Q: What does HSE06 hybrid DFT give for the point defect Ru(Al)^× (4-fold site) in RuPtAl4 [R-3m, rhombohedral] (24-atom simulation cell, with respect to the elemental phases) (remark: doubtful: it includes the strain energy of another functional's geometry)?
A: The formation energy is 2.2 eV.

Task: estimate the HSE06 hybrid DFT result for the point defect Sb(i)^× in Sr2Pd4P3Sb [P-4m2, tetragonal] (30-atom simulation cell, with respect to the elemental phases) (remark: doubtful: it includes the strain energy of another functional's geometry).
Answer: formation energy 0.5 eV

Task: estimate the SG4 result for the point defect V(Sb)^× (site 1 of 6) in In3Ga5Sb8 [Pmm2, orthorhombic] (32-atom simulation cell, with respect to the elemental phases) (remark: doubtful).
Answer: formation energy 2.5 eV

Q: What does rVV10 give for a neutral Ga-on-In antisite (site 3 of 3) in InGaSeTe [P3m1] (36-atom cell, from the pure elements)?
A: The formation energy is -0.1 eV.

Q: What does PBEsol+D3 give for the point defect V(Cs)^× (next to 2 Cs, 6 Rb and 6 Sb) in Cs3Rb2CuSb2 [R-3m, rhombohedral] (32-atom simulation cell, with respect to the elemental phases) (remark: doubtful: it includes the strain energy of another functional's geometry)?
A: The formation energy is 1.4 eV.

Task: estimate the PET-OMat-S (machine-learned potential) result for the point defect V(Mn)^× in ilmenite-type sodium manganese trichloride (30-atom simulation cell, with respect to the elemental phases).
Answer: formation energy 2.6 eV

Task: estimate the MACE-MPA-0 (machine-learned potential) result for the point defect H(i)^× in SrAgO2 [P4/mmm, tetragonal] (32-atom simulation cell, with respect to the elemental phases).
Answer: formation energy -0.9 eV

Task: estimate the r2SCAN meta-GGA result for a neutral Ga vacancy in BaGaGeH [P3m1] (36-atom cell, from the pure elements).
Answer: formation energy 3.1 eV